Computed values

optB88-vdW//rev-vdW-DF2 run on AlCl₃* → AlCl₂* + Cl* step on Al/Ni-terminated NiAl(110) carrying 1.2 preadsorbed N,N'-diisopropylacetamidinate (iPr-amd) ligands per nm², 1.64 nm² cell, iPr-amd: N,N'-diisopropylacetamidinate (remark: the same calculation in rev-vdW-DF2 missed its lab check on clean surfaces' barriers; the barrier may be too high, as the path starts above the reactants' lowest state; the clean surface's cell may differ in width) finished: transition-state energy relative to that on the clean surface, both referenced to the gas phase = 0.14 eV
r2SCAN+rVV10//rev-vdW-DF2 run on formation of Al(C₂H₅)₂* and C₂H₅* from Al(C₂H₅)₃* on the Al-terminated (110) face of Al₃Ta precoated with aluminum at 17.2 at./nm², in-plane cell area 1.4 nm² (remark: the same calculation in rev-vdW-DF2 missed its lab check on clean surfaces' barriers; the surface itself rearranges; the clean surface's value is doubtful) finished: transition-state energy relative to that on the clean surface, both referenced to the gas phase = 0.86 eV
rev-vdW-DF2 run on N(CH₃)₂ elimination from Al(N(CH₃)₂)3* to Al(N(CH₃)₂)2* + N(CH₃)₂* on Al-terminated RuAl(100) with an Cl precoverage of 5.0 per nm², in-plane cell area 1.61 nm² (remark: this method missed its lab check on clean surfaces' barriers; the layer rearranges into a higher form than its reference, and a lower one may exist; it binds differently on the clean surface) finished: transition-state energy relative to that on the clean surface, both referenced to the gas phase = 0.22 eV
RPBE//rev-vdW-DF2 run on reaction Ti(N(CH3)2)2Cl2* → Ti(N(CH3)2)Cl2* + N(CH3)2* on Al-terminated Al3Ti(110) precovered with 7.1 CH3 per nm², in-plane cell area 1.4 nm² (remark: the layer has a lower arrangement that the search missed; the layer rearranges into a higher form than its reference, and a lower one may exist; the search may have missed a lower arrangement of the layer; the layer is metastable; only an estimate, as no saddle converged; it binds differently on the clean surface) finished: transition-state energy relative to that on the clean surface, both referenced to the gas phase = 5.24 eV
rev-vdW-DF2 run on reaction CH3OH* → CH3* + OH* on Ru(10-15) precovered with 1.2 dmpd per nm², 1.69 nm² cell, dmpd: 2,4-dimethylpentadienyl (remark: this method missed its lab check on clean surfaces' barriers; the clean surface was searched harder than the layer; the clean surface's cell may differ in width) finished: transition-state energy relative to that on the clean surface, both referenced to the gas phase = 0.29 eV
RPBE//rev-vdW-DF2 run on the reaction (CH3)3CNH2* → (CH3)3CNH* + H* on Mo(110) precovered with 1.7 C6H6 per nm², 1.75 nm² cell (remark: the clean surface's cell may differ in width) finished: transition-state energy relative to that on the clean surface, both referenced to the gas phase = 0.49 eV
RPBE//rev-vdW-DF2 run on HCOOH* → HCOO* + H* on EtCp-precovered Rh(111) (1.9 EtCp/nm²), in-plane cell area 1.57 nm² (remark: the clean surface's cell may differ in width) finished: transition-state energy relative to that on the clean surface, both referenced to the gas phase = 0.11 eV
r2SCAN+rVV10//rev-vdW-DF2 run on surface reaction SiH₂I₂_ad → SiH₂I_ad + I_ad on Si-terminated MoSi₂(112) (tetragonal phase) in the presence of 6.5 coadsorbed Br per nm², in-plane cell area 1.24 nm² (remark: the same calculation in rev-vdW-DF2 missed its lab check on clean surfaces' barriers; the layer has a lower arrangement that the search missed; the barrier may be too high, as the path starts above the reactants' lowest state; the surface itself rearranges; the layer rearranges into a higher form than its reference, and a lower one may exist; it binds differently on the clean surface) finished: transition-state energy relative to that on the clean surface, both referenced to the gas phase = 2.34 eV